[DFT-PBEsol] interstitial boron in the Σ5 (210)[001] symmetrical tilt grain boundary of face-centred cubic Cu, one B atom per 0.14 nm² of boundary, pulled along its normal at 0 K with the lateral lattice held, 30-site bicrystal 3.6 Å across at its narrowest with boundaries 12 Å apart (remark: not checked against measurements; too small to tell from the scatter between runs): gain in theoretical tensile strength over the clean boundary (negative if weakened) = 6.0 %